First-principles data

Crystal, Case, Method, Remark, "Et − Ev (+1/0), ZnO [eV]", (+1/0) charge transition level below the CBM of ZnO [eV], Thermodynamic charge-state transition energy (+1/0) measured from the valence band top of amorphous Al2O3 [eV], (+1/0) charge transition level below the CBM of amorphous Al2O3 [eV]
an O vacancy near the interface of amorphous Al2O3 on ZnO(11-20), "5.3 Å into the amorphous Al2O3 from interface 2, at a site bonded to 3 Al", HSE, one site in one model; a metastable level; this method missed its lab check, 2.50, 0.03, 2.75, 2.68